Simulation summary

Within r2SCAN+D4, SrThCl6 (space group R-3, rhombohedral) (+1.5% [11-20]/[0001] shear strain) is found to have a lowest optical phonon frequency at Γ (imaginary shown as negative) of 49.52 1/cm, an average electronic part of the relative permittivity of 2.819 and a zero-frequency electronic refractive index (directional average) of 1.679.
Within GGA-PBEsol, IrGe (space group R-3m, rhombohedral) is found to have a lowest optical phonon frequency at Γ (imaginary shown as negative) of 102.1 1/cm.
Within GGA-PBEsol, Ta3AlC2 MAX phase (under uniaxial strain of +1.5% in the [0001] direction, other dimensions fixed) is found to have a lowest optical phonon frequency at Γ (imaginary shown as negative) of 47.39 1/cm.
Rb2K3AgO2Te (space group Pmm2, orthorhombic) (biaxially strained by +3% in the (100) plane) was studied in GGA-PBEsol, where its lowest optical phonon frequency at Γ (imaginary shown as negative) equals 45.79 1/cm, its average electronic part of the relative permittivity equals 3.456 and its zero-frequency electronic refractive index (directional average) equals 1.859.
Within GGA-PBEsol, MnRuPdAl (space group F-43m, cubic) (remark: not the ground state) is found to have a lowest optical phonon frequency at Γ (imaginary shown as negative) of 188.1 1/cm.
TaTi3Mo4 (space group Pmm2, orthorhombic) was studied in GGA-PBEsol, where its lowest optical phonon frequency at Γ (imaginary shown as negative) equals 96.81 1/cm.
ZrRhSb (space group F-43m, cubic) was studied in r²SCAN, where its lowest optical phonon frequency at Γ (imaginary shown as negative) equals 183.9 1/cm, its Tr(κL)/3 at 300 K equals 19.78 W m⁻¹ K⁻¹ and its direction-averaged lattice contribution to the thermal conductivity at 300 K with every element isotopically pure equals 20.58 W m⁻¹ K⁻¹.
InAl2As2P (space group Pm, monoclinic) was studied in SevenNet-0+D3(BJ) (machine-learned potential), where its lowest optical phonon frequency at Γ (imaginary shown as negative) equals 55.13 1/cm.
Within GGA-PBEsol, RhPdZnGa (space group P4mm, tetragonal) is found to have a lowest optical phonon frequency at Γ (imaginary shown as negative) of 111.2 1/cm, a basal-plane resistivity due to electron-phonon scattering at 300 K of 8.595 μΩ-cm, a c-axis resistivity due to electron-phonon scattering at 300 K of 10.51 μΩ-cm, an electron-phonon coupling strength λ of 0.246 and an electron mean free path λ (300 K) of 19.86 nm.
Within HSE, TiHf3B4 (space group Pmm2) is found to have a lowest optical phonon frequency at Γ (imaginary shown as negative) of 124.6 1/cm.
Sr2CaRuO6 (space group I4/m, tetragonal) was studied in SevenNet-0 (machine-learned potential), where its lowest optical phonon frequency at Γ (imaginary shown as negative) equals -79.72 1/cm.
Within MACE-MPA-0 (machine-learned potential), Ca3AlAsO3 (space group P6_3/mmc, hexagonal) is found to have a lowest optical phonon frequency at Γ (imaginary shown as negative) of -173.2 1/cm.
ScCo2Al (space group Fm-3m, cubic) was studied in HSE (remark: doubtful: the run may have ended in a false, metastable or unconverged electronic or spin state), where its lowest optical phonon frequency at Γ (imaginary shown as negative) equals 252.1 1/cm.
HgZn3OTe3 (space group R3m) was studied in GGA-PBEsol, where its lowest optical phonon frequency at Γ (imaginary shown as negative) equals -164.7 1/cm.
Within Stillinger-Weber (force field), ordered Cd0.5Zn0.5Se0.25Te0.75 (space group P-4m2, tetragonal) is found to have a lowest optical phonon frequency at Γ (imaginary shown as negative) of 56.00 1/cm.
LaSc3 (space group P-6m2) was studied in SevenNet-l3i5 (machine-learned potential), where its lowest optical phonon frequency at Γ (imaginary shown as negative) equals 36.27 1/cm.